{"compound": "monoclinic Cu3Ni2Y2", "space_group": "No. 12", "system": "neutral Cu antisite on the Y site, 28-atom cell", "method": "DFT (PBEsol)", "density of states within about 0.4 eV of the Fermi level [states/eV per atom]": 0.587}